First-principles data

Compound  Space group  Theory  Shear modulus [GPa]  Young's modulus [GPa]
NiAs-type CuSn  -  r2SCAN+rVV10  44  114
Ag2PS3  P2_1/c  r2SCAN+rVV10  13  36
La10Bi8O27  P1  r2SCAN  29  75
PbGeS3  P21/c  r2SCAN+rVV10  18  44
SrCu4Au8  I4/mmm  r2SCAN  30  82
TlAsSe2  P2_1/c  r2SCAN  7  17
ZrCu7Al5  Imm2  r2SCAN  86  214
AgPd2Se3  P-3m1  r2SCAN+rVV10  21  58